RPBE gives the (116) surface of NbGa₂ (I4₁/amd) (slab: large) a ΔE_H (RPBE) of -0.23 eV. RPBE gives the (110) surface of Mn₂AuTe₆ (Pnnm) a ΔE_H (RPBE) of 0.42 eV, a CO adsorption energy (RPBE) of -0.15 eV and a RPBE ΔΔE_ads (H − CO) of 0.57 eV. RPBE gives the (001) surface of RbRa₂₇In₂₄OSe₁₉ (Cm) (remark: relaxed again to a volume 8% larger than its try's) a ΔE_H (RPBE) of 0.40 eV. RPBE predicts that the (001) surface of Hf5Pd25Te8 (I4/m) has a ΔE_H (RPBE) of -0.14 eV. RPBE gives the (121) surface of RhPt₄ (I4/m) (slab: large) a ΔE_H (RPBE) of -0.37 eV, a ΔE_O (RPBE) of 1.17 eV and a ΔE_H* − ΔE_O* (RPBE) of -1.54 eV. RPBE gives the (010) surface of CrB-type ScSi (Cmcm) (slab: large) a ΔE_H (RPBE) of -0.24 eV. RPBE predicts that the (001) surface of Ti₇B₄O₃ (Immm) (slab: large) has a ΔE_H (RPBE) of 0.15 eV. RPBE gives the (001) surface of LiNdSi (P4/nmm) (slab: large) a ΔE_H (RPBE) of 0.17 eV, a CO adsorption energy (RPBE) of -0.61 eV and a RPBE ΔΔE_ads (H − CO) of 0.78 eV.